At the r²SCAN+rVV10//rev-vdW-DF2 level, the surface dissociation step H₂(ad) → 2 H(ad) on molybdenum(110) with a pre-existing fluorine coverage of 7.1 atoms per nm² (1.12 nm² cell) (remark: the same calculation in rev-vdW-DF2 missed its lab check on clean surfaces' barriers; the layer rearranges into a higher form than its reference, and a lower one may exist; the saddle has no imaginary mode on a rigid slab; the saddle is mainly another motion than the bond's breaking) shows an E_TS − E_IS, with the adsorbed reactant as initial state of 0.05 eV. At the rev-vdW-DF2 level, CH₂CH₂CH₂C* dissociation to CHCH₂CH₂C* + H* at the (0001) surface of ruthenium (remark: this method missed its lab check) shows an E_TS − E_IS, with the adsorbed reactant as initial state of 0.36 eV. At the RPBE//rev-vdW-DF2 level, the reaction CHCC(C)CHCHC* → CHCCCHCHC* + C* on Ir(211) (remark: a much lower path may exist) shows an E_TS − E_IS, with the adsorbed reactant as initial state of 1.89 eV. According to RPBE//rev-vdW-DF2, the reaction CH3COH* → CH2COH* + H* on Rh(111) has an E_TS − E_IS, with the adsorbed reactant as initial state of 0.76 eV. At the RPBE//rev-vdW-DF2 level, the reaction CN* → C* + N* on Ni/Si-terminated NiSi(010) (axes b < a < c) shows an E_TS − E_IS, with the adsorbed reactant as initial state of 1.86 eV. At the rev-vdW-DF2 level, the reaction Ti(N(CH3)2)Cl2* → TiCl2* + N(CH3)2* on Si/Ti-terminated C54-TiSi2(131) (axes a < b < c) (remark: this method missed its lab check) shows an E_TS − E_IS, with the adsorbed reactant as initial state of 1.15 eV. According to RPBE//rev-vdW-DF2, the surface reaction Ti(NH)I_ads → Ti(NH)_ads + I_ads on TiN(100), N/Ti termination has an E_TS − E_IS, with the adsorbed reactant as initial state of 1.33 eV.